Simulation summary

1. dried amorphous SiO2, with strained, exposed Si and 1.4 free OH per nm², full inhibitor layer of (dimethylamino)trimethylsilane (bound by SiMe3(NMe2) → SiC3H9* + C2H6N*, opening a bond of the surface), 1.45 nm² cell, 0.7 molecules per nm²: r2SCAN+rVV10 (remark: one more molecule would fit; one patch of a glass that a learned potential made; the slab has a lower form) energy of the highest occupied electronic state of the slab with respect to the vacuum level -5.61 eV, E_CBM − E_vac of the slab -1.42 eV
2. nickel disilicide in Fm-3m, cubic, Mg-for-Ni substitution (MgNi): RPBE (remark: not checked against measurements) isotropic elastic dipole (positive for lattice expansion) 15.9 eV